Task: estimate the PET-MAD-S 1.6 (machine-learned potential) result for Ba₂O₆RhTa [Fm-3m, No. 225].
Answer: polycrystalline longitudinal sound velocity 6.079 km s⁻¹, transverse elastic wave velocity in the polycrystal 3.525 km s⁻¹ and θD^el 492.0 K

Q: What does DFT (PBEsol) give for Cs₄S₄SeTe [Cm, No. 8]?
A: The polycrystalline longitudinal sound velocity is 2.504 km s⁻¹, the transverse elastic wave velocity in the polycrystal is 1.443 km s⁻¹ and the θD^el is 147.6 K.

Task: estimate the DFT (PBEsol) result for Ba₃O₂S₄Sr₃ [Cm, No. 8].
Answer: polycrystalline longitudinal sound velocity 4.211 km s⁻¹, transverse elastic wave velocity in the polycrystal 2.193 km s⁻¹ and θD^el 248.2 K

Q: What does DFT (PBEsol) give for BiMo₃ [Pm-3n, No. 223]?
A: The polycrystalline longitudinal sound velocity is 5.128 km s⁻¹, the transverse elastic wave velocity in the polycrystal is 2.529 km s⁻¹ and the θD^el is 328.8 K.

Q: What does DFT (PBEsol) give for Be₂S₃SeZn₂ [Cm, No. 8]?
A: The polycrystalline longitudinal sound velocity is 6.058 km s⁻¹, the transverse elastic wave velocity in the polycrystal is 3.402 km s⁻¹ and the θD^el is 436.3 K.

Q: What does SevenNet-0 (machine-learned potential) give for Mg₂NOSc₆ [Fm-3m, No. 225]?
A: The polycrystalline longitudinal sound velocity is 6.961 km s⁻¹, the transverse elastic wave velocity in the polycrystal is 3.645 km s⁻¹ and the θD^el is 462.3 K.

Task: estimate the MACE-MPA-0 (machine-learned potential) result for half-Heusler IrNbSn.
Answer: polycrystalline longitudinal sound velocity 4.710 km s⁻¹, transverse elastic wave velocity in the polycrystal 2.353 km s⁻¹ and θD^el 287.3 K

Task: estimate the DFT (PBEsol) result for Ag2GaBSSe3 [P1].
Answer: polycrystalline longitudinal sound velocity 4.112 km s⁻¹, transverse elastic wave velocity in the polycrystal 2.023 km s⁻¹ and θD^el 247.5 K